DFT results

Sr substituting for Hf at the 180° domain wall on (010) in ferroelectric orthorhombic (Pca2_1) HfO2, with the tetragonal pattern reversed and the polar layers in register, which is locally Pbca, charge -2, defect at (0, 0, 0) of the non-polar parent's cell, one defect per 106 Å² of wall; LDA on r2SCAN+rVV10 geometries (remark: not checked against measurements; uncorrected for its images' field, which can attract the wall); defect–wall interaction energy, with attraction counted as positive 0.096 eV; absolute energy difference between the two domains 0.000 eV